Calculated properties

crystal	symmetry	method	bulk modulus B$_{0}$ [GPa]
ordered TiSe$_{0.5}$S$_{1.5}$	No. 164	r2SCAN	29
Cu$_{3}$ScS$_{4}$	No. 121	r2SCAN	78
PbLuMn$_{2}$Te$_{8}$	No. 38	r2SCAN+rVV10	30
HfTaN	No. 156	r2SCAN	245
KTiAs	P4/nmm	r2SCAN	14
FePdAs	P21/m	r2SCAN	128
YCu3Sc2S6	R3	r2SCAN	86
Zn2AuGaTe4	I-42m	r2SCAN	52
BaHgSn	No. 194	r2SCAN	36
Be3TeSe2	Cc	r2SCAN+rVV10	73
Y$_{2}$SnS$_{5}$	No. 44	r2SCAN	43
Fe$_{2}$Sb$_{2}$O(CO$_{2}$)$_{2}$F$_{14}$	No. 1	r2SCAN+U+rVV10	13
WRuB4	Pmma	r2SCAN	318
LuCu2Zn2P3	R-3m	r2SCAN	91
Li$_{2}$VO$_{2}$	No. 164	r2SCAN+U	123
MgTi$_{4}$GeN$_{4}$	No. 194	r2SCAN	213
FeSb(P$_{2}$O$_{7}$)$_{2}$	No. 33	r2SCAN+U	63
Tc$_{4}$Os$_{4}$CN	No. 187	r2SCAN	395
LiPtCrO$_{4}$	No. 91	r2SCAN+U	128
Y$_{2}$Ag$_{7}$O$_{2}$Br$_{7}$Cl$_{2}$	No. 129	r2SCAN	49
Ba2Fe2SiO7	Cmm2	r2SCAN+U	87
Ta$_{2}$ReAu$_{3}$	No. 129	r2SCAN	220
ZrNb2Te6	P-31m	r2SCAN+D4	26
Ti$_{5}$B$_{4}$C$_{3}$	No. 166	r2SCAN	255
TiIr$_{2}$Be	No. 225	r2SCAN	261
LiSiB$_{6}$	No. 64	r2SCAN+rVV10	170
CaBeGe	No. 187	r2SCAN	63
LaRu$_{3}$B$_{2}$	No. 191	r2SCAN	222
Al$_{3}$Ge$_{2}$Sb$_{2}$	No. 146	r2SCAN	58
ZrAsTe	No. 129	r2SCAN+D4	41
Zn$_{2}$Ga$_{2}$Te$_{3}$	No. 141	r2SCAN+rVV10	50
Sc$_{4}$FeRu$_{4}$Rh	No. 83	r2SCAN	163